Computed values

Compound	System	Theory	Remark	Result
amorphous InGaZnO4 with 6.9 OH per nm²	In atom (in C2H7InNO; bonded to O and N, and to 2 O of the surface) of the adsorbed product of the step O-In(NMe2)2* + H2O → O-In(NMe2)(OH)* + HNMe2 (earlier: In(NMe2)3 monomer binds at O-H and loses NMe2 as HNMe2), coverage 0.86 per nm²	HSE06 ΔSCF on r2SCAN+rVV10 geometries	its lab check passed, but had no case like this; one small patch, and a learned potential made the glass; the surface is metastable, as it has a lower form; the product may have lower forms	E_B(In 3d5/2) − E_B(substrate In 3d5/2) 0.97 eV
bare Ru(0001) slab	In atom (in C2H6In; bonded to 2 C, and to 3 Ru of the surface) of the adsorbed product of the step InMe3 → InMe2* + Me*, coverage 0.99 per nm²	PBEsol ΔSCF on r2SCAN+rVV10 geometries	not checked against measurements; the product may have lower forms	core-level In 3d5/2 binding-energy shift (relative to In bonded to 3 C in gaseous InMe3, after adding the adsorbate-free surface's work function) -1.87 eV
clean (110) surface of InP	surface In atom (bonded to 3 P, and to O of the adsorbate; 0.5 Å below the adsorbate-free surface's top heavy atom) beside intact adsorbed acetic acid, coverage 0.68 per nm²	PBEsol ΔSCF on r2SCAN+rVV10 geometries	its lab check passed, but had no case like this	E_B(In 3d5/2) − E_B(substrate In 3d5/2) 0.09 eV
dried a-SiO2 slab with a free OH coverage of 1.4 nm⁻² and strained Si exposed at the surface	In atom (in C2H6In; bonded to 2 C, and to O of the surface) of reacted InMe3 (split into C2H6In (on O) and CH3 (on Si)), coverage 0.69 per nm²	HSE06 ΔSCF on r2SCAN+rVV10 geometries	not checked against measurements; one small patch, and a learned potential made the glass; the surface is metastable, as it has a lower form; other products may be lower	XPS chemical shift of In 3d5/2 referenced to In bound to 3 C in gaseous In(CH3)3 0.61 eV